First-principles data

At the DFT (PBEsol) level, wurtzite AlN with Ca on 8.33% of the cation sites and Zr on 8.33% of the cation sites ((0001) film at +2% biaxial strain, one quasi-random Al40Ca4Zr4N48 cell) (remark: not checked against measurements) shows a piezoelectrically stiffened longitudinal sound velocity along the c axis of 8.84 km s⁻¹.
According to PBEsol on rescaled r2SCAN geometries, the He–vacancy complex in Cu (Fm-3m) (He next to 12 Cu) (remark: not checked against measurements) has a binding energy of interstitial helium to the vacancy excluding ZPE (positive for attraction) of 2.63 eV and a vacancy trap binding energy for the helium interstitial (attraction positive, r2SCAN ZPVE included) of 2.65 eV.
According to r2SCAN on r2SCAN+rVV10 geometries, the reaction Si-O + HF → Si-F + H-O of one molecule with one Si-O bond in Si₄₂C₁₀O₆₄ model of amorphous silicon oxycarbide containing 9 at.% carbon and no hydrogen (at one 1.61 Å bond picked as typical, with the attacked Si bonded to 4 O, and the leaving O to 2 Si at an angle of 122° to the bond) (remark: barely checked against measurements; the glass is a bond-switching model; probably about 0.2 eV too low, to judge by coupled cluster on molecules; the attacked bond doesn't fully break) has an E(TS) − E(free molecule) − E(empty glass) of 0.89 eV and a barrier to reaction from the molecule's energetically most favourable state beside the bond of 1.22 eV.
At the DFT (PBEsol) level, Hf₀.₅Zr₀.₅O₂:Si (6.25 cat%) in the monoclinic P21/c phase (clamped to the polar phase's (001) plane at -3% biaxial strain, in its own lowest orientation, one quasi-random Hf15Zr15Si2O64 cell) (remark: not checked against measurements; the monoclinic phase is strongly distorted) shows an energy relative to the polar o-phase (Pca2_1) film of -39.3 meV per formula unit.